First-principles data

Q: What does r2SCAN + T-matrix and Boltzmann transport give for Ti replacing C in 4H-silicon carbide [P63mc] (4H, hexagonal C site, q=+1, 1 unpaired e⁻, Ti in a vacancy–interstitial-like position, 1·10²⁰ defects per cm³, free-carrier scattering neglected, orientation average) (remark: this method missed its lab check on dopants that give free carriers; the defect's scattering is probably a little low; leaves out scattering by the defect's spin or reorientation)?
A: The lattice thermal conductivity κ_L at 300 K including only the force-constant perturbation of the defect is 180 W m⁻¹ K⁻¹.

Task: estimate the r2SCAN + T-matrix and Boltzmann transport result for a Fe interstitial defect in beta-silicon nitride (charge state +2, 4 unpaired electrons, free-carrier scattering neglected, defect concentration 1 × 10²⁰ cm⁻³) (remark: this method missed its lab check on dopants that give free carriers; the defect's scattering is probably a little low; leaves out scattering by the defect's spin or reorientation; this method makes the pure crystal's conductivity far too high; rough, as an atom is too loosely held to be harmonic).
Answer: lattice thermal conductivity perpendicular to the c axis at 300 K 96.1 W m⁻¹ K⁻¹ and lattice thermal conductivity along the c axis at 300 K 211 W m⁻¹ K⁻¹

Q: What does PBEsol (partly with r2SCAN force constants) + T-matrix and Boltzmann transport give for Al replacing Sn in rutile tin dioxide (neutral charge state, 1 unpaired electron, defect concentration 1 × 10²⁰ cm⁻³) (remark: the same calculation in r2SCAN missed its lab check; leaves out scattering by the defect's spin or reorientation; sensitive to a small gap between the defect's levels)?
A: The lattice thermal conductivity perpendicular to the c axis at 300 K is 23.9 W m⁻¹ K⁻¹ and the lattice thermal conductivity along the c axis at 300 K is 33.4 W m⁻¹ K⁻¹.

Task: estimate the HSE06 (partly with r2SCAN force constants) + T-matrix and Boltzmann transport result for Ag on In's site in ZnInGaO4 [R3m] (ordered model, neutral, 2 unpaired electrons, 1e20 defects/cm³) (remark: the same calculation in r2SCAN missed its lab check; leaves out scattering by the defect's spin or reorientation; the change in the bonds probably reaches beyond the atoms calculated; the real, disordered material conducts heat much less well).
Answer: lattice thermal conductivity perpendicular to the c axis at 300 K 26.5 W m⁻¹ K⁻¹ and lattice thermal conductivity along the c axis at 300 K 17.1 W m⁻¹ K⁻¹